Calculated properties

A C atom (bonded to 3 H and Ga; one of 3 alike) of intact adsorbed GaMe3 on non-crystalline InGaZnO4 carrying 6.9 OH per nm² of surface (coverage 0.86 per nm²) was studied in HSE06 ΔSCF on r2SCAN+rVV10 geometries (remark: not checked against measurements; one small patch, and a learned potential made the glass; the surface is metastable, as it has a lower form; at best metastable, as a reacted form is lower), where its ΔBE(C 1s) vs. C bonded to 3 H and Ga in GaMe3(g) equals -1.31 eV.

C2H5* + O* → CH3CH* + OH* on Rh(111) was studied in rev-vdW-DF2 (remark: this method missed its lab check), where its ΔE‡ from the separately adsorbed reactants equals 1.29 eV.

Within PBEsol ΔSCF on r2SCAN+rVV10 geometries, a surface O atom (bonded to Si, and to Sb of the adsorbate; 0.1 Å below the adsorbate-free surface's top heavy atom) beside reacted Sb(NMe2)3 (turned into C6H19N3Sb (with H from the slab, on O)) on α-cristobalite SiO2(101) surface with 4.9 single silanol groups per nm² (coverage 0.61 per nm²) (remark: its lab check passed, but had no case like this; other products may be lower; less sure, as electrons probably drifted into a level that the hole pulls down) is found to have an O 1s BE (vs. E_vac of the adsorbate-free surface, one-point calibration to experiment) of 535.74 eV and an O 1s CLS relative to the substrate component of -2.20 eV.

the reaction CH3NCH2* → CH3NCH* + H* on Cu(111) was studied in optB88-vdW//rev-vdW-DF2 (remark: the same calculation in rev-vdW-DF2 missed its lab check), where its energy barrier for the surface reaction from the adsorbed initial state equals 1.18 eV and its Ea,app (from the gas-phase reactant) equals 0.35 eV.